Computed values

When a surface Al atom (bonded to 3 O, and to Cl of the adsorbate; 0.3 Å above the adsorbate-free surface's top heavy atom; one of 3 alike) beside reacted SnCl4 (split into Cl3Sn (on Al and O) and Cl (on Al)) on clean α-Al2O3(0001) (coverage 0.73 per nm²) is calculated with PBEsol ΔSCF on r²SCAN+rVV10 geometries (remark: its lab check passed, but had no case like this; other products may be lower), the ΔBE(Al 2p3/2) vs. the substrate peak is 0.82 eV.

When H trapped at a vacancy of Al in CuAl2 in I4/mcm (H next to 2 Al, including the vacancy's formation, H taken from H2 gas, removed Al referred to the pure element) is calculated with r²SCAN+rVV10 on rescaled r²SCAN geometries (remark: not checked against measurements), the energy of solution ΔE_sol (ZPE not included) is 1.54 eV and the ZPE-corrected solution energy (ZPE from r2SCAN) is 1.59 eV.

When solid Os3(C5HF6N2)(CO)10H (C5HF6N2 has SMILES FC(F)(F)c1cc(C(F)(F)F)[n-]n1) (molecular crystal, space group P21/c, 4 formula units per primitive cell) is calculated with rev-vdW-DF2 (remark: this method missed its lab check on differences between like compounds; this functional's sublimation energies depend on the pseudopotentials), the sublimation energy at 0 K without ZPE is 124.0 kJ/mol, the heat of sublimation at 298 K (approximated as static energy − 2RT) is 119.1 kJ/mol, the cohesive energy of the crystal relative to unrelaxed molecules is 128.5 kJ/mol and the energy of the gas-phase optimised molecule relative to the isolated molecule in its crystal conformation is -4.4 kJ/mol.

When a Cl atom (in ClMoO2; bonded to Mo) of the adsorbed product of the step O-H* + MoO2Cl2 → O-MoO2Cl* + HCl on monoclinic HfO2(-111) hydroxylated to 2.3 bridged and 2.3 terminal OH groups/nm² (coverage 0.76 per nm²) is calculated with PBEsol ΔSCF on r²SCAN+rVV10 geometries (remark: not checked against measurements; the product may have lower forms), the Cl 2p3/2 binding energy shift relative to Cl bonded to Mo in gas-phase MoO2Cl2 is -2.18 eV.

When the reaction Co(EtCp)2* + O* → Co(cyclo[C(CHCH3)CHCHCHCH])(EtCp)* + OH* on Co(0001) is calculated with harmonic transition-state theory on r²SCAN+rVV10//rev-vdW-DF2 (remark: the same calculation in rev-vdW-DF2 missed its lab check on barriers; its magnetic state may differ from rev-vdW-DF2's; no saddle, and the path may rise further), the log₁₀(k_−1/s⁻¹), reverse step, per site with θ = 1 for each reacting adsorbate, T = 300 °C is -2.4.

We ran r²SCAN+rVV10 on the 4-formula-unit SrTiO3 perovskite supercell with 1 Hf substituted for Ti ((001) film at -1% biaxial strain, space group P4) (remark: not checked against measurements; functionals give different space groups; for one orientation of the dopants) and found that its effective number of nearest neighbors around Hf is 6, its maximum Hf displacement from the ideal position is 0.02 Å, its mean titanium–ligand distance is 1.947 Å, its shortest Ti bond length is 1.855 Å, its effective number of nearest neighbors around Ti is 5.8 and its maximum Ti displacement from the ideal position is 0.13 Å.

We ran r²SCAN+rVV10 on the band of the rock of SiH3 bonded to O (2 modes per cell) at the reacting site before the step O-SiH3* + H2O → O-SiH2(OH)* + H2 (earlier: SiH3(NiPr2) binds at O-H and loses NiPr2 as HNiPr2) on OH-terminated α-cristobalite SiO2(101) with 4.9 single Si-OH groups per nm² (1.6 nm² cell) (remark: such values missed their lab check in r2SCAN+rVV10) and found that its mean harmonic wavenumber weighted by IR intensity is 744 1/cm and its harmonic vibrational frequency upon H-to-D isotopic substitution is 560 1/cm.

We ran r²SCAN+rVV10 on the reaction N-H* + HfCp2Cl2 → N-Hf(C5H5)Cl2* + CpH (with that N pulled off the surface, so that the unit has no bond to the surface; HfCp2Cl2 = dichlorobis(cyclopentadienyl)hafnium) on AlN(0001) with 3/4 ML NH2 and 1/4 ML NH3 on the top-layer Al atoms (1.00 nm² cell) (remark: a product has no bond to the surface, and might desorb; the polar slab has an unscreened field) and found that its length of the new Hf-N bond in the product is 1.99 Å.

We ran PBEsol on r²SCAN geometries on a single interstitial Cu atom in a-TiB2 (relaxed from the largest voids, mean over sites) (remark: the same calculation in r2SCAN missed its lab check; a learned potential made the glass; the glass settled further at some sites; other atoms move most in some hops; single hops understate the barrier to diffusion) and found that its migration barrier of the lowest-energy single hop, relative to its starting site is 1.92 eV and its dissolution energy at the saddle point of the lowest-barrier hop, relative to bulk Cu is 1.71 eV.

When an adatom of F on free-standing monolayer antimonene (buckled honeycomb) is calculated with r²SCAN+rVV10+SOC (remark: such values missed their lab check), the (0/+) thermodynamic transition level above the valence band edge is -0.31 eV, the (0/+) thermodynamic transition level below the conduction band edge is 1.54 eV, the absolute (+1/0) transition level (vacuum level = 0) is -5.11 eV, the (−/0) thermodynamic transition level above the valence band edge is 0.52 eV, the (−/0) thermodynamic transition level below the conduction band edge is 0.71 eV and the absolute (0/-1) transition level (vacuum level = 0) is -4.28 eV.

We ran PBEsol on Cr on Al's site in B2 NiAl in Pm-3m (remark: not checked against measurements) and found that its elastic dipole P, with Pij = P δij (positive for expansion of the host) is 0.1 eV.

We ran rev-vdW-DF2 on r²SCAN+rVV10 geometries on one Li atom on a free-standing octahedral (1T) PtSe2 monolayer missing one Se atom from the upper face and a nearest Se atom from the lower face (remark: the same calculation in r2SCAN+rVV10 missed its lab check; may not be converged) and found that its saddle-point energy for permeation relative to the free atom is -1.92 eV and its transition-state energy for passing through the sheet, relative to an adatom on the pristine sheet is 0.09 eV.

We ran PBEsol on HSE06 geometries on an Al–vacancy defect pair (AlGa–VGa) in InGaZnO4 (indium gallium zinc oxide) in P2/m (Ga and Zn ordered in rows, charge -2, spin 1/2, about Cs symmetry, nucleus: In with 6 O at 2.15 to 2.23 Å, 4.4 Å from the atom with the most spin, mean of 2 alike) and found that its ¹¹⁵In nuclear quadrupole coupling constant is 153 MHz and its Voronoi spin population of the atom is 0.000 electrons.

We ran LAK ΔSCF on r²SCAN geometries on an O atom (bonded to 2 Al at 1.73 to 1.84 Å and 1 Mg at 1.93 Å; bonded to the added Mg; 3.8 Å into the amorphous Al2O3 from the electrode's outer plane) at Mg on Al's site (2.5 Å into the amorphous Al2O3 from the electrode's outer plane) in a stack of a-Al2O3 between two Mo(110) contacts (6.2 extra O/nm²) (remark: atoms' shifts narrowly missed their lab check; one small model of the interface; the stack has a lower, rebuilt form; the oxide's binding energies are probably too high) and found that its O 1s core-electron binding energy (CEBE) from the Fermi level, with one-line calibration to experiment is 530.88 eV.

We ran r²SCAN+rVV10 on AlMe2(OiPr) adsorbed on a free monolayer of MoS2 (coverage 0.72 per nm², intact) (remark: not checked against measurements; counts from the monomer, though the vapour can be largely dimers) and found that its E_ads (negative for stable adsorption) is -0.68 eV.

When H interstitial in amorphous In-Ga-Zn-O (In:Ga:Zn = 5:1:6) (mean over sites) is calculated with DD-PBE0 (remark: a learned potential made the glass; not checked against measurements; some of its traps are shallow in r2SCAN, and may ionise in a larger cell), the (−/+) thermodynamic transition level below the conduction band edge is -0.49 eV and the trap depth below EC of the (+1/-1) level, after any downhill migration hop in each charge state is -0.48 eV.

When the decomposition of surface-bound N2H4 to surface-bound NH2NH and H on Rh(111) with 6.0 coadsorbed Cl atoms per nm² (1.01 nm² cell) is calculated with harmonic transition-state theory on r²SCAN+rVV10//rev-vdW-DF2 (remark: the same calculation in rev-vdW-DF2 missed its lab check on clean surfaces' barriers; the slab's lower magnetic state isn't used), the log10(kf/s⁻¹) at 200 °C is 1.8, the log10(kf/s⁻¹) at 300 °C is 3.9, the log10(kf/s⁻¹) at 400 °C is 5.3 and the log₁₀(k_−1/s⁻¹), reverse step, per site with θ = 1 for each reacting adsorbate, T = 300 °C is 5.0.

We ran transition-state theory on optB88-vdW//r²SCAN+rVV10 on the reaction HfI4 → HfI3* + I* at a full inhibitor layer of ethanol (bound by EtOH → C2H5O* + ½ H2; 4.7 per nm²) on clean (111) facet of Cu (1.48 nm² cell, gas at 10 Pa) (remark: not checked against measurements; a product has no bond to the surface, and might desorb; from a constrained structure, not a true saddle; includes a rearrangement of the surface; the inhibitors move aside, over an unknown barrier; with estimated vibrations) and found that its log10 of the net rate per site in s⁻¹ at 150 °C, for this reaction in the absence of competing ones is 4.0, its log10 of the net rate per site in s⁻¹ at 250 °C, for this reaction in the absence of competing ones is 3.9 and its log10 of the net rate per site in s⁻¹ at 350 °C, for this reaction in the absence of competing ones is 3.9.

We ran RPBE//rev-vdW-DF2 on CH3N(CH2)CH3* → CH3N(CH)CH3* + H* on W(110) and found that its barrier height from the adsorbed reactant to the transition state is 0.56 eV.

When amorphous solid Ru2Si (melt-quenched, atoms at rest) is calculated with LDA + Kubo-Greenwood on PBEsol geometries (remark: the same calculation in r2SCAN missed its lab check on glasses; a learned potential made the glass), the zero-temperature resistivity is 168 micro-ohm cm.

When the reaction Hf(OtBu)4 → Hf(OtBu)3* + OtBu* (Hf(OtBu)4 = tetrakis(tert-butoxo)hafnium) at a full inhibitor layer of acetylacetone (enol) (bound by Hacac → C5H7O2* + ½ H2; 2.5 per nm²), less one molecule per cell, on clean (0001) facet of Ru (1.57 nm² cell, gas at 10 Pa) is calculated with transition-state theory on rev-vdW-DF2//r²SCAN+rVV10 (remark: not checked against measurements; from a constrained structure, not a true saddle; the product can fall back, so it assumes a further step that takes 1 s; with estimated vibrations), the log10 of the net rate per site in s⁻¹ at 150 °C, for this reaction in the absence of competing ones is -14.5, the log10 of the net rate per site in s⁻¹ at 250 °C, for this reaction in the absence of competing ones is -15.1 and the log10 of the net rate per site in s⁻¹ at 350 °C, for this reaction in the absence of competing ones is -15.5.

We ran HSE06 on r²SCAN+rVV10 geometries on calcium and hafnium co-doped AlN, hexagonal BN-like polymorph with planarity enforced, 16.7% and 16.7% of cation sites respectively (stress-free, one quasi-random Al32Ca8Hf8N48 cell) (remark: not checked against measurements) and found that its valence band edge relative to the wurtzite VBM, with levels aligned at the anions is 0.39 eV and its conduction band minimum relative to that of the wurtzite phase, anion-aligned is -0.52 eV.

When the reaction Co(iPr-dad)* → Co(CH3CH(CH3)NCHCHNC(CH3)CH3)* + H* on Al/Co-terminated CoAl(110) (iPr-dad: 1,4-diisopropyl-1,4-diazabutadiene) is calculated with rev-vdW-DF2, the breaking C-H bond distance at the TS is 1.57 Å, the abs(ν_imag) at the TS, rigid slab is 470 1/cm, the Bader charge on the adsorbate in the transition state (net) is -1.10 e and the ZPE correction to Ea,fwd is -0.10 eV.

When H scission step SiH3OC(CH3)(CHC(CH3)(O))* → SiH2OC(CH3)(CHC(CH3)(O))* + H* on the (321) facet of Mo is calculated with rev-vdW-DF2 (remark: not checked against measurements; a lower, chelated state may have been missed), the reaction energy E_rxn, non-interacting separate adsorbates is -1.37 eV.

When AlCl3 on a clean silicon (100) surface, p(2×2) reconstruction with asymmetric (buckled) dimers (coverage 0.85 per nm², intact) is calculated with ωB97M-V//r²SCAN+rVV10 (remark: the same calculation in r2SCAN+rVV10 missed its lab check; counts from the monomer, though the vapour can be largely dimers), the E_ads (negative for stable adsorption) is -2.37 eV.

When a pair of neutral Ge and Au atoms in vacuum (lowest electronic state found, head-on collision, by centre-of-mass energy) is calculated with scalar-relativistic ωB97M-V (remark: not checked against measurements), the distance of closest approach at 1 eV is 1.838 Å, the distance of closest approach at 3 eV is 1.758 Å, the distance of closest approach at 10 eV is 1.601 Å, the distance of closest approach at 30 eV is 1.401 Å, the distance of closest approach at 100 eV is 1.153 Å and the distance of closest approach at 300 eV is 0.918 Å.

When CH2 adsorbate on the silicon-terminated (111) face of TiSi2 in the C54 structure is calculated with optB88-vdW//rev-vdW-DF2 (remark: the same calculation in rev-vdW-DF2 missed its lab check), the formation energy (reference species: CH4(g), H2(g)) is 0.89 eV.

We ran RPBE on a Ga substitutional (GaNi) in Ni (nickel) in Fm-3m (remark: this method missed its lab check) and found that its formation energy change ΔE_form for a -1.5% hydrostatic change in cell volume is 41 meV, its formation energy change ΔE_form for a +1.5% hydrostatic change in cell volume is -40 meV, its E_f(ε) − E_f(0) for biaxial strain ε = -2% in the (111) plane is 78 meV, its E_f(ε) − E_f(0) for biaxial strain ε = +2% in the (111) plane is -75 meV, its change in defect formation energy at -1% strain under uniaxial stress along [100] is 7 meV and its change in defect formation energy at +1% strain under uniaxial stress along [100] is -8 meV.

When the aqueous cleavage of the Si-Cl bond of Si(OSiH3)3-Cl (a cluster model of SiO2 with leftover Cl) by F⁻ (3 further explicit waters, etchant at 1 mol/L, associative path) is calculated with LC-ωPBE-D3(BJ)/SMD//B3LYP-D4 (remark: this method missed its lab check), the relative Gibbs energy of the pre-reactive complex (25 °C, separated reactants as zero) is 45.2 kJ/mol, the ΔG(separated reactants → intermediate adduct) at 25 °C is 10.6 kJ/mol, the G_rel(TS2) at 25 °C (Si–Cl bond rupture, isolated reactants = 0) is 25.2 kJ/mol and the Gibbs free energy of the product complex relative to the separated reactants at 25 °C is -36.5 kJ/mol.

When GaN (gallium mononitride) in P63mc (wurtzite structure, in shear on (11-20) along [0001], other stresses relaxed) is calculated with r2SCAN (remark: not checked against measurements; in r2SCAN an instability sets in before the peak), the γ_eng at τ_peak is 36.8 %.

When HNMe2 adsorbed on bare Cu2O(111) (coverage 0.81 per nm², intact) is calculated with HSE06-D3//r²SCAN+rVV10, the E_ads (negative for stable adsorption) is -1.94 eV.

When AlBrI3(ads) → AlBrI2(ads) + I(ads) on Al-terminated γ-TiAl(110) is calculated with r²SCAN+rVV10//rev-vdW-DF2 (remark: this method puts whole depositions too far uphill; the slab's lower magnetic state isn't used), the reaction energy E_rxn, non-interacting separate adsorbates is -0.69 eV.